DFT results

According to rev-vdW-DF2//r2SCAN+rVV10, the reaction (O)2TiCl2* + H2O → (O)2TiCl(OH)* + HCl (co-reactant's ligand exchange; following O-H* + TiCl4 → O-TiCl3* + HCl and then O-H* + O-TiCl3* → (O)2TiCl2* + HCl; the grafted Ti is bonded to two O of the surface) on anatase TiO2(001) surface hydroxylated with 4.7 singly coordinated (terminal) OH per nm² (lateral cell area of 1.28 nm²) (remark: r2SCAN+rVV10 missed its lab check on barriers) has an activation barrier (from the adsorbed state) of 0.54 eV, a transition-state energy (relative to the separated reactants) of -0.11 eV, a reverse barrier (from the adsorbed products) of 0.09 eV and an overall barrier (largest rise from any state to a later one, desorption included) of 0.84 eV. According to B2GP-PLYP-D3(BJ)//ωB97X-D3(BJ), the dissociative attachment of a free electron to GeHF (gas phase, products GeH⁻ and F) (remark: not checked against measurements) has a thermochemical threshold energy at 0 K of 4.19 eV.